Computed values

PtSSe(Se-Pt-S)/SnS2 in AbC AbC stacking, PtSSe on top and its atoms listed from the bottom, bottom-up stacking notation, uppercase anions, strained into a commensurate 1×1 cell / LDA (remark: not checked against measurements) / valence band maximum relative to the vacuum above -6.461 eV / conduction band minimum relative to the vacuum above -6.078 eV
Al(CH2CHCH2)(CH3)2 adsorbed on Al-terminated Ni2Al3(10-11) / detailed balance with unit sticking on RPBE//rev-vdW-DF2 (remark: the same calculation in rev-vdW-DF2 missed its lab check on binding energies) / log10 of the desorption rate constant in s⁻¹ (200 °C) 7.4 / log10 of the desorption rate constant in s⁻¹ (300 °C) 9.4 / log10 of the desorption rate constant in s⁻¹ (400 °C) 10.8
2H-aluminium nitride, aluminum-site beryllium, charge 0, spin 1/2, about C3v symmetry, nucleus: N with 4 Al at 1.89 to 1.90 Å, 2.88 Å from the atom with the most spin, mean of 3 alike / PBEsol on HSE06 geometries / isotropic ¹⁴N hyperfine coupling a 2.40 MHz / axial ¹⁴N hyperfine coupling b (A∥ = a + 2b) 2.92 MHz / quadrupole coupling eQVzz/h of ¹⁴N 0.28 MHz / net spin on the atom (in its Voronoi cell) 0.055 electrons
IrCl3 on the Si-terminated IrSi(011) surface (axes b < a < c) with a precoverage of 7.6 Cl per nm², slab area 1.57 × 10⁻¹⁴ cm² per cell / optB88-vdW//rev-vdW-DF2 (remark: a rough estimate, and no saddle; the path's top lies elsewhere) / energy to press the molecule through the layer, relative to the gas 0.97 eV
amorphous In-Ga-Zn oxide (In:Ga:Zn = 5:1:6), In atom (bonded to 6 O; 2.65 Å from the defect) at interstitial H (charge +1; as a hydroxyl; nearest metals Ga at 2.4 Å, In at 2.6 Å, Zn at 2.9 Å, In at 3.1 Å and In at 3.2 Å) / LAK on r2SCAN geometries (remark: such values missed their lab check, which had only other elements; a learned potential made the glass) / quadrupole coupling C_Q of ¹¹⁵In -262 MHz
Ti-doped orthorhombic Pbcn Hf0.5Zr0.5O2 with 12.5% of cation sites doped, coherent with the (001) plane of the polar phase at 0% biaxial strain, in its own most stable orientation, one SQS supercell (Hf14Zr14Ti4O64) / r2SCAN+rVV10 (remark: not checked against measurements) / shortest edge of the pseudocubic cell 4.996 Å / middle edge of the pseudocubic cell 5.236 Å / longest edge of the pseudocubic cell 5.553 Å
amorphous InGaZnO4 with 6.9 OH per nm², band of the bend of OH bonded to Ga (mixed with the Mo-O stretch of OH bonded to Mo; one mode per cell) at the reacting site after the step O-MoO2Cl* + H2O → O-MoO2(OH)* + HCl (earlier: MoO2Cl2 binds at O-H and loses Cl as HCl), 1.2 nm² cell / r2SCAN+rVV10 (remark: not checked against measurements; one small patch, and a learned potential made the glass; the product may have lower forms) / infrared intensity (per cell, field normal to the surface) 5.3 km/mol
ZrO2 + 6.25 at.% Y + 6.25 at.% Nb (cation basis), orthorhombic Pbca, antipolar, coherent with the (001) plane of the polar phase at +2% biaxial strain, in its own most stable orientation, one SQS supercell (Zr28Y2Nb2O64) / r2SCAN (remark: not checked against measurements) / calculated band gap (counting any defect levels) 3.5 eV
baddeleyite-type hafnium(IV) oxide, hydrogen–yttrium defect pair (H(i)–Y(Hf)), charge +1, spin 1/2, about C1 symmetry, nucleus: Y with 7 O at 2.16 to 2.39 Å, part of the defect, 2.39 Å from the atom with the most spin / PBEsol on HSE06 geometries / net spin on the atom (in its Voronoi cell) -0.003 electrons
gas-phase protolysis TaHCp2Cl2 + HCl → TaCp2Cl3 + H2 / ωB97X-D3(BJ) / reaction entropy at 298 K and 1 bar -35.6 J/(mol K) / zero-point contribution to the reaction enthalpy -9.7 kJ/mol
clean Ag(111) single-crystal surface, ordered monolayer of the phosphonic acid C11H26NO3P (R-PO(OH)2 → RPO3H* + ½ H2, R = 11-aminoundecyl), 2-molecule cell, 3.97 molecules/nm² / optB88-vdW on rev-vdW-DF2 geometries (remark: not checked against measurements) / reaction energy per molecule (from the uncoated surface and the gas, negative if favourable) -2.60 eV
hexagonal boron nitride, vacancy–silicon defect pair (V(B)–Si(B)), at the measured lattice, charge -1, spin 1/2, about C1 symmetry, nucleus: N with 2 B at 1.42 to 1.58 Å and 1 Si at 1.64 Å, part of the defect, 2.81 Å from the atom with the most spin / r2SCAN on HSE06 geometries / quadrupole coupling eQVzz/h of ¹⁴N -2.46 MHz / net spin on the atom (in its Voronoi cell) 0.005 electrons
diamond cubic elemental silicon in #227, nitrogen–gold defect pair (N(Si)–Au(Si)), spin magnetic moments of 2 and 1 μB in charge states 0 and -1, respectively / DD-r2SCAN (remark: the spin is unsure; such values missed their lab check) / relaxation energy (charge 0, from the geometry of charge -1) 0.16 eV / Huang Rhys factor (charge 0, from the geometry of charge -1) 10 / effective phonon energy (charge 0, along the 0/-1 configuration coordinate) 16 meV / relaxation energy (charge -1, from the geometry of charge 0) 0.14 eV / Huang Rhys factor (charge -1, from the geometry of charge 0) 9.7 / effective phonon energy (charge -1, along the 0/-1 configuration coordinate) 15 meV
α-cristobalite SiO2(101) with a single-silanol density of 4.9 nm⁻², reaction O-H* + Al(iBu)3 → O-Al(iBu)2* + isobutane (first ligand exchange), simulation box cross-sectional area: 1.63 nm2 / r2SCAN+rVV10 / zero-point correction to the activation barrier (from the adsorbed state) -0.10 eV / zero-point correction to the transition-state energy (relative to the separated reactants) -0.08 eV / zero-point correction to the adsorption energy before reaction 0.02 eV / zero-point correction to the reaction energy (from the separated reactants to the separated products) 0.06 eV
decomposition of SiH2Cl2* into SiH2Cl* and Cl* over Si-terminated C54 TiSi2(111) with CH3CH(CH3)O preadsorbed at 4.4 × 10¹⁴ cm⁻², slab area 1.36 × 10⁻¹⁴ cm² per cell / harmonic transition-state theory on rev-vdW-DF2 (remark: this method missed its lab check on clean surfaces' barriers; the surface itself rearranges; the layer rearranges into a lower form than its reference; an adsorbed state may be short-lived; the layer has a lower arrangement that the search missed; counts from the reactant's rearranged layer; the top may be too high, as its layer is in a higher form than the reactant's; the search may have missed a lower arrangement of the layer; getting through the layer probably has a higher barrier) / log10 of the forward rate constant in s⁻¹ (200 °C) -2.3 / log10 of the forward rate constant in s⁻¹ (300 °C) -0.1 / log10 of the forward rate constant in s⁻¹ (400 °C) 1.4
alpha-aluminum(III) oxide, aluminum-site cadmium, charge state +1, total spin 1, approximate point group C3 / HSE06 / net spin on all the Al atoms -0.03 electrons / net spin on all the Cd atoms 0.24 electrons / net spin on all the O atoms 1.80 electrons